Rb₃O₄F (I4/mmm)
functional: SevenNet-l3i5 (machine-learned potential)
G_Hill: 10.77 GPa
isotropic Young's modulus in the Voigt–Reuss–Hill (VRH) scheme: 27.27 GPa
second-order elastic constant C11: 36.94 GPa
second-order elastic constant C12: 16.84 GPa
second-order elastic constant C13: 8.21 GPa
second-order elastic constant C33: 35.59 GPa

Co₃Cu₄Al₇ (P4/mmm)
functional: MACE-MPA-0 (machine-learned potential)
G_Hill: 64.24 GPa
isotropic Young's modulus in the Voigt–Reuss–Hill (VRH) scheme: 168.8 GPa
second-order elastic constant C11: 211.2 GPa
second-order elastic constant C12: 123.7 GPa
second-order elastic constant C13: 128.6 GPa
second-order elastic constant C33: 180.8 GPa